First-principles data

compound	symmetry	method	mean bond length at the I site for 4-fold coordination [Å]
CaIn2PbI5Br	P1	r2SCAN	3.346
CaIn2PbIBr5	P1	r2SCAN	3.344